Calculated properties

ωB97X-D3(BJ) run on the transition state of the gas-phase ligand exchange MoOF4 + SiCl4 → MoOClF3 + SiCl3F, singlet path finished: absolute value of the imaginary frequency = 131 cm⁻¹, Hirshfeld group charge Q of the atoms originating from the first reactant = -0.03 e
ωB97X-D3(BJ) run on transition state of the gas-phase protolysis Rh(Me-amd)(CO)2 + CH3SH → Rh(CH3S)(CO)2 + HMe-amd, singlet path; HMe-amd: N,N'-dimethylacetamidine, Me-amd: N,N'-dimethylacetamidinate finished: absolute value of the imaginary frequency = 49 cm⁻¹, Hirshfeld group charge Q of the atoms originating from the first reactant = -0.17 e
ωB97X-D3(BJ) run on gas-phase protonolysis TS for RhCl3 + (CH3)3CNH2 → Rh((CH3)3CNH)Cl2 + HCl, on the S = 1 surface finished: absolute value of the imaginary frequency = 376 cm⁻¹, Hirshfeld group charge Q of the atoms originating from the first reactant = -0.13 e, net spin population (α − β) on the first reactant moiety = 1.71
ωB97X-D3(BJ) run on transition state of the gas-phase silylation Ru(acac)2(CO)2 + SiH2Cl2 → Ru(SiHCl2)(acac)(CO)2 + Hacac, singlet path; Hacac: acetylacetone (enol), acac: acetylacetonate finished: absolute value of the imaginary frequency = 688 cm⁻¹, internuclear distance R(Ru–H) of the additional bond between the two reactant fragments = 1.71 angstrom, Mayer bond order (MBO) of the additional Ru–H bond linking the reactants = 0.38, Hirshfeld group charge Q of the atoms originating from the first reactant = 0.09 e